| formula | space group | functional | remark | result | observed |
|---|---|---|---|---|---|
| K2SbNbO6 | P4/mmm | PET-OMat-S (machine-learned potential) | - | shear modulus (Hill average) 109.7 GPa; Young's modulus (Hill average) 265.8 GPa; elastic constant C11 345.8 GPa; elastic constant C12 58.41 GPa; elastic constant C13 56.68 GPa; elastic constant C33 344.6 GPa | - |
| zinc-blende CdTe | F-43m | GGA-PBE | - | shear modulus (Hill average) 13.36 GPa; Young's modulus (Hill average) 35.58 GPa; elastic constant C11 46.15 GPa; elastic constant C12 29.90 GPa; elastic constant C44 18.63 GPa | shear modulus 13.9 GPa (polycrystal), Young's modulus 37 GPa (zincblende), C11 53.8 GPa (293 K), C12 38.4 GPa (zincblende), C44 19.6 GPa (zinc blende) |
| ordered Sn$_{0.25}$Si$_{0.25}$Ge$_{0.5}$ | Pmm2 | LDA | - | shear modulus (Hill average) 46.17 GPa; Young's modulus (Hill average) 113.0 GPa; Poisson's ratio (Hill average) 0.223; Vickers hardness (empirical estimate) 6.972 GPa; longitudinal speed of sound in a polycrystal 5.045 km/s; transverse speed of sound in a polycrystal 3.011 km/s | - |
| Fe4Co2PtNi | C2/m | EAM (force field) | - | shear modulus (Hill average) 41.36 GPa; Young's modulus (Hill average) 114.1 GPa; Poisson's ratio (Hill average) 0.379; longitudinal speed of sound in a polycrystal 4.450 km/s; transverse speed of sound in a polycrystal 1.964 km/s; elastic Debye temperature 292.3 K | - |
| Hf2TiSe6 | P-3m1 | PBE+D3(BJ) | - | shear modulus (Hill average) 27.69 GPa; Young's modulus (Hill average) 66.55 GPa; elastic constant C11 114.1 GPa; elastic constant C12 21.97 GPa; elastic constant C13 10.80 GPa; elastic constant C33 49.38 GPa | - |
| AuNi$_3$Sn$_4$ | P2/m | SevenNet-l3i5 (machine-learned potential) | - | shear modulus (Hill average) 26.22 GPa; Young's modulus (Hill average) 72.53 GPa; Poisson's ratio (Hill average) 0.383; longitudinal speed of sound in a polycrystal 3.850 km/s; transverse speed of sound in a polycrystal 1.675 km/s; elastic Debye temperature 211.7 K | - |
| InAlO$_3$ | Cm | MACE-MPA-0 (machine-learned potential) | - | shear modulus (Hill average) 39.23 GPa; Young's modulus (Hill average) 102.6 GPa; Poisson's ratio (Hill average) 0.308; longitudinal speed of sound in a polycrystal 5.140 km/s; transverse speed of sound in a polycrystal 2.709 km/s; elastic Debye temperature 396.2 K | - |
| Mg$_3$Sb$_2$P$_4$ | P-43m | MACE-MPA-0 (machine-learned potential) | - | shear modulus (Hill average) 13.68 GPa; Young's modulus (Hill average) 37.50 GPa; elastic constant C11 65.26 GPa; elastic constant C12 40.07 GPa; elastic constant C44 14.45 GPa; Poisson's ratio (Hill average) 0.371 | - |
| BaSnZr2O6 | Pmm2 | SevenNet-l3i5 (machine-learned potential) | - | shear modulus (Hill average) 51.54 GPa; Young's modulus (Hill average) 134.0 GPa; Poisson's ratio (Hill average) 0.300; longitudinal speed of sound in a polycrystal 5.590 km/s; transverse speed of sound in a polycrystal 2.986 km/s; elastic Debye temperature 399.5 K | - |
| PbHf$_2$W$_2$S$_6$ | P4/mmm | PET-OMAD-S (machine-learned potential) | - | shear modulus (Hill average) 47.50 GPa; Young's modulus (Hill average) 123.5 GPa; elastic constant C11 268.2 GPa; elastic constant C12 39.81 GPa; elastic constant C13 55.01 GPa; elastic constant C33 130.7 GPa | - |
| B$_3$AlP$_4$ | P-4m2 | GGA-PBEsol | - | shear modulus (Hill average) 105.1 GPa; Young's modulus (Hill average) 252.2 GPa; elastic constant C11 298.0 GPa; elastic constant C12 32.13 GPa; elastic constant C13 78.05 GPa | - |
| TiTa$_2$NbC$_4$ | C2/m | PET-MAD-S 1.6 (machine-learned potential) | - | shear modulus (Hill average) 165.7 GPa; Young's modulus (Hill average) 405.8 GPa; Poisson's ratio (Hill average) 0.224; longitudinal speed of sound in a polycrystal 6.670 km/s; transverse speed of sound in a polycrystal 3.976 km/s; elastic Debye temperature 590.9 K | - |
| GaAl$_2$P$_3$ | I-4m2 | PET-OMat-S (machine-learned potential) | - | shear modulus (Hill average) 48.15 GPa; Young's modulus (Hill average) 120.2 GPa; elastic constant C11 152.4 GPa; elastic constant C12 28.86 GPa; elastic constant C13 57.16 GPa; elastic constant C33 123.8 GPa | - |
| 2H-CuAlO2 | P63/mmc | LDA | - | shear modulus (Hill average) 87.61 GPa; Young's modulus (Hill average) 228.8 GPa; elastic constant C11 319.8 GPa; elastic constant C12 82.38 GPa; elastic constant C13 105.1 GPa | - |
| BaSc$_2$TiO$_6$ | Imm2 | rigid-ion Morse (force field) | - | shear modulus (Hill average) 60.87 GPa; Young's modulus (Hill average) 159.0 GPa; Poisson's ratio (Hill average) 0.306; longitudinal speed of sound in a polycrystal 6.744 km/s; transverse speed of sound in a polycrystal 3.564 km/s; elastic Debye temperature 506.3 K | - |
| HfW$_2$N$_3$ | I4/mmm | MACE-MPA-0 (machine-learned potential) | - | shear modulus (Hill average) 92.34 GPa; Young's modulus (Hill average) 253.6 GPa; elastic constant C11 500.2 GPa; elastic constant C12 310.1 GPa; elastic constant C13 217.5 GPa; elastic constant C33 515.1 GPa | - |
| ordered AlAs$_{0.5}$Sb$_{0.5}$ | P3m1 | GGA-PBEsol | - | shear modulus (Hill average) 31.92 GPa; Young's modulus (Hill average) 81.48 GPa; elastic constant C11 107.0 GPa; elastic constant C12 41.24 GPa; elastic constant C13 30.98 GPa | - |
| B1 InN | - | SevenNet-l3i5 (machine-learned potential) | - | shear modulus (Hill average) 84.76 GPa; Young's modulus (Hill average) 214.9 GPa; elastic constant C11 254.4 GPa; elastic constant C12 104.4 GPa; elastic constant C44 91.98 GPa; Poisson's ratio (Hill average) 0.268 | - |
| Ga2Al4NAs5 | P3m1 | GFN1-xTB (tight binding) | doubtful: the cell is unstable against strain in DFT | shear modulus (Hill average) 26.83 GPa; Young's modulus (Hill average) 71.06 GPa; elastic constant C11 106.3 GPa; elastic constant C12 54.85 GPa; elastic constant C13 38.51 GPa; elastic constant C33 130.3 GPa | - |
| CaMg$_2$N$_2$ | P-3m1 | PET-OMat-S (machine-learned potential) | - | shear modulus (Hill average) 72.35 GPa; Young's modulus (Hill average) 174.9 GPa; elastic constant C11 208.3 GPa; elastic constant C12 61.66 GPa; elastic constant C13 50.04 GPa; elastic constant C33 166.9 GPa | - |
| ordered Ti$_{0.75}$Zr$_{0.25}$O$_2$ | Amm2 | GGA-PBE | - | shear modulus (Hill average) 34.61 GPa; Young's modulus (Hill average) 83.33 GPa | - |
| Ca$_3$PbF$_8$ | P4/mmm | PET-MAD-S 1.6 (machine-learned potential) | - | shear modulus (Hill average) 37.02 GPa; Young's modulus (Hill average) 96.41 GPa; elastic constant C11 123.8 GPa; elastic constant C12 63.68 GPa; elastic constant C13 50.16 GPa; elastic constant C33 155.7 GPa | - |
| ordered In$_{0.25}$Ga$_{0.375}$Al$_{0.375}$N | Cm | SevenNet-0 (machine-learned potential) | - | shear modulus (Hill average) 82.77 GPa; Young's modulus (Hill average) 214.4 GPa | - |
| ordered Ba$_{0.5}$Ca$_{0.5}$TiO$_3$ | Fm-3m | MACE-MPA-0 (machine-learned potential) | - | shear modulus (Hill average) 106.2 GPa; Young's modulus (Hill average) 266.0 GPa; elastic constant C11 308.0 GPa; elastic constant C12 114.2 GPa; elastic constant C44 112.9 GPa; Poisson's ratio (Hill average) 0.252 | - |